Calculated properties

Within HSE06 on r2SCAN geometries, a Ga atom (bonded to 5 O; 3.85 Å from the defect) at an O vacancy with one H 2.4 Å away (charge -1; as H on metal; the missing O was bonded to 3 Ga; the metals nearest to the vacant site are Ga at 1.5 Å, Ga at 1.7 Å, Ga at 2.1 Å, Ga at 3.1 Å and Zn at 3.4 Å) in amorphous Ga-Zn oxide (Ga:Zn = 5:1) (remark: such values missed their lab check; a learned potential made the glass; metals trap two of the electrons; the sign means little, as η is near 1) is found to have a ⁷¹Ga quadrupole coupling constant (C_Q) of -8.2 MHz.
Within HSE06 on r2SCAN geometries, a Ga atom (bonded to 5 O; 3.97 Å from the defect) at interstitial H (charge -1; as a hydroxyl; nearest metals Ga at 2.6 Å, In at 2.7 Å, Ga at 2.8 Å, Ga at 2.9 Å and Ga at 3.2 Å) in amorphous ternary oxide containing indium and gallium in a mole ratio of 1 to 5 (remark: such values missed their lab check; a learned potential made the glass; metals trap two of the electrons, and in HSE06 such forms are almost never as stable as charge +1; includes a lasting rearrangement of the glass; the sign means little, as η is near 1) is found to have a ⁷¹Ga quadrupole coupling constant (C_Q) of -22.4 MHz.
A Ga atom (bonded to 4 O; to 5 O without the defect; 3.78 Å from the defect) at an O vacancy (charge +2; the missing O was bonded to 3 In and 1 Zn; nearest metals Zn at 2.4 Å, In at 2.4 Å, In at 2.5 Å, In at 2.7 Å and In at 2.9 Å) in amorphous 1:3:6 indium-gallium-zinc oxide was studied in r2SCAN (remark: such values missed their lab check; a learned potential made the glass; includes a lasting rearrangement of the glass), where its ⁷¹Ga quadrupole coupling constant (C_Q) equals 20.5 MHz and its quadrupolar asymmetry parameter ηQ equals 0.39.
Within LAK on r2SCAN geometries, a Ga atom (bonded to 4 O; 3.90 Å from the defect) at an O vacancy holding one H (charge +1; as H on metal; the missing O was bonded to 3 Ga; nearest metals Ga at 2.0 Å, Ga at 2.0 Å, Ga at 2.2 Å, Ga at 3.1 Å and Ga at 3.3 Å) in amorphous Ga2O3 (remark: such values missed their lab check; a learned potential made the glass) is found to have a ⁷¹Ga quadrupole coupling constant (C_Q) of -19.8 MHz.